Calculated properties

La on Hf's site next to a vacancy of O in HfZrO4 (Pc) (polar orthorhombic phase, Hf and Zr in alternate (001) planes, charge 0, spin 1/2, on the O site with 2 Hf and 1 Zr at a mean 2.11 Å, about C1 symmetry, nucleus: Hf with 6 O at 2.03 to 2.22 Å, 3.6 Å from the atom with the most spin) was studied in PBEsol on HSE06 geometries, where its Voronoi spin population of the atom equals 0.142 electrons.

Within DD-PBE0 on HSE06 geometries, La on Hf's site in HfO2 (Pca21) (charge +1, spin 1, about C1 symmetry, nucleus: Hf with 7 O at 2.03 to 2.26 Å, 8.28 Å from the atom with the most spin) (remark: a lower, rearranged state exists; the defect's images may have set the spin's place; the electron may be partly the host's own) is found to have a Voronoi spin population of the atom of 0.007 electrons.